DFT results

DFT-r2SCAN run on ZnO(000-1) contacted by YGa6 finished: interface energy = -0.27 J m⁻²
DFT-r2SCAN run on AlAs(001) contacted by Mo3Si finished: interface energy = 1.74 J m⁻²
DFT-r2SCAN run on Ga2AsSb(001) contacted by ZrIr3 finished: interface energy = 0.52 J m⁻²
DFT-r2SCAN run on diamond(111) contacted by HfC finished: interface energy = 3.52 J m⁻²
DFT-r2SCAN run on AlGaN2(10-10) contacted by Cd finished: interface energy = 1.53 J m⁻²
DFT-r2SCAN run on GaN(0001) contacted by TaRh3 finished: interface energy = 1.83 J m⁻²
DFT-r2SCAN run on InAs(110) contacted by PtGa2 finished: interface energy = 0.72 J m⁻²
DFT-r2SCAN run on RhSi on Si(110) finished: interface energy = 1.15 J m⁻²